Simulation summary

We ran r²SCAN+rVV10 on the reaction Ru(EtCp)2 → C14H17Ru* + H* (by C-H scission; Ru(EtCp)2 = bis(ethylcyclopentadienyl)ruthenium) at a full inhibitor layer of benzotriazole (bound by benzotriazole → C6H5N3*; 1.9 per nm²) on bare Ru(0001) (1.57 nm² cell) (remark: not checked against measurements) and found that its transition-state energy (relative to the separated reactants) is -0.62 eV, its activation barrier (from the adsorbed state) is 0.53 eV, its shift of the transition-state energy by the inhibitor (inhibited less uninhibited surface, each at its best site) is 1.67 eV and its reaction energy (from the separated reactants to the adsorbed products) is -1.17 eV.
We ran a collision-limit estimate on PBE0-D3(BJ) on the gas-phase reaction BH2(OtBu) → BH(OtBu) + H (remark: not checked against measurements) and found that its log10 of an upper bound on the high-pressure rate constant in s⁻¹ (200 °C) is -28.6, its log10 of an upper bound on the high-pressure rate constant in s⁻¹ (300 °C) is -20.7 and its log10 of an upper bound on the high-pressure rate constant in s⁻¹ (400 °C) is -15.1.